We ran DFT (PBEsol) on lithium lanthanum sulfide (LiLaS2) (#160) and found that its E_f is -1.77 eV per atom.
We ran DFT (PBEsol) on the Ni-Au-Pb compound Ni2AuPb (#225) and found that its E_f is 0.10 eV per atom.
We ran DFT (PBEsol) on ZrTiAs2 (P63mc) and found that its E_f is -1.10 eV per atom.
We ran DFT-LDA on the Ca-Tl-Al compound Ca2Tl3Al (#8) and found that its E_f is -0.37 eV per atom.
We ran AM05 on Mo2Ru3Ag3 (Amm2) (remark: doubtful: it includes the strain energy of another functional's geometry) and found that its E_f is 0.39 eV per atom.
We ran TM on KFeO6Cl (#149) and found that its E_f is -0.53 eV per atom.
When Rb2TiCl2Br4 (C2/m) is calculated with PET-MAD-S 1.6+D3(BJ) (machine-learned potential), the E_f is -1.98 eV per atom.
We ran DFT-LDA on Ca2PdSe (R-3m) (remark: doubtful: it includes the strain energy of another functional's geometry) and found that its E_f is -1.17 eV per atom.
We ran rMS-RPBEl on PtTe5 (P2/m) and found that its E_f is -0.20 eV per atom.
When the La-Cu-Ga compound LaCu2Ga (#166) is calculated with r2SCAN-L, the E_f is -0.35 eV per atom.
We ran DFT-LDA on the Sr-Au-In-Ag compound Sr4Au4InAg3 (#1) (remark: doubtful: it includes the strain energy of another functional's geometry) and found that its E_f is -0.54 eV per atom.
We ran DFT-LDA on LaScCo4Ni2C2 (#139) and found that its E_f is -0.12 eV per atom.
When Hf2Ta2CN3 (Pmmm) is calculated with HSE06 hybrid DFT (remark: doubtful: it includes the strain energy of another functional's geometry), the E_f is -1.28 eV per atom.
When AgHgPSe4 (#7) is calculated with PET-OMAD-S+D3(BJ) (machine-learned potential), the E_f is -0.09 eV per atom.
When 2H-CuAlO2 (P63/mmc) is calculated with revTPSS (remark: doubtful: it includes the strain energy of another functional's geometry), the E_f is -2.06 eV per atom.
We ran r2SCAN meta-GGA on the Li-Sc-Au-Al compound LiScAuAl (#216) and found that its E_f is -0.71 eV per atom.